Computed values

CCHCHCHCCHC* → CHCCHCHCHC* + C* on Rh(211) by optB88-vdW//rev-vdW-DF2 (remark: not checked against measurements) → energy change of the surface reaction, each species adsorbed on its own -0.39 eV
elementary step SiHCl2* → SiHCl* + Cl* on the Si-terminated (011) surface of MnP-type RhSi (axes b < a < c) by optB88-vdW//rev-vdW-DF2 (remark: not checked against measurements) → energy change of the surface reaction, each species adsorbed on its own -0.31 eV
the reaction cyclo[C(CH2CH3)CH2CH2CHCH]* → EtCpH* + H* on Al/Co-terminated CoAl(110), EtCpH: 1-ethylcyclopentadiene by optB88-vdW//rev-vdW-DF2 (remark: not checked against measurements) → energy change of the surface reaction, each species adsorbed on its own -0.56 eV
the reaction SiHF2* → SiHF* + F* on Si-terminated PtSi(011) (axes b < a < c) by rev-vdW-DF2 (remark: not checked against measurements) → energy change of the surface reaction, each species adsorbed on its own -0.21 eV
bare molybdenum(110), reaction Mo(NMe2)4 → C8H23MoN4* + H* (by C-H scission; Mo(NMe2)4 = tetrakis(dimethylamido)molybdenum) at a full inhibitor layer of acetylacetone (enol) (bound by Hacac → C5H7O2* + ½ H2; 3.3 per nm²), less one molecule per cell,, 1.54 nm² supercell by rev-vdW-DF2//r2SCAN+rVV10 (remark: not checked against measurements) → reaction energy with the products still adsorbed, referenced to the separated reactants -0.78 eV
the reaction SiH2CH3* → SiHCH3* + H* on Co/Si-terminated CoSi(100) by r2SCAN+rVV10//rev-vdW-DF2 (remark: not checked against measurements; the slab's lower magnetic state isn't used) → energy change of the surface reaction, each species adsorbed on its own -0.12 eV
TiN(111), with a full layer of O in the places of the next N, and H on one O in three, reaction O-H* + RuCpEt(CO)2 → O-Ru(C5H5)(CO)2* + C2H6 (RuCpEt(CO)2 = dicarbonyl(cyclopentadienyl)(ethyl)ruthenium), 0.93 nm² cell by optB88-vdW//r2SCAN+rVV10 (remark: not checked against measurements; a structure isn't fully relaxed; the gaseous product is hardly bound there) → reaction energy with the products still adsorbed, referenced to the separated reactants -0.24 eV
amorphous HfAl2O5, reaction Al-O + HF → Al-F + H-O of one molecule with one Al-O bond, at one 1.8 Å bond picked for a low transition state, with the attacked Al bonded to 4 O, and the leaving O to 3 Al at angles of 120° and 131° to the bond by r2SCAN on r2SCAN+rVV10 geometries (remark: the same calculation in r2SCAN+rVV10 missed its lab check on reaction energies; a learned potential made the glass; other bonds change too; the search is unsure in glasses with a metal; the molecule falls apart with no barrier; includes a lasting rearrangement of the glass) → reaction energy relative to the gas-phase molecule and the pristine glass (negative = exothermic) -1.29 eV